{"formula": "gaseous FeCpCl(CO)2", "case": "name: dicarbonylchloro(cyclopentadienyl)iron", "xc": "ωB97X-D3(BJ)", "∠(Cl–Fe–Cp_cent) [deg]": 124}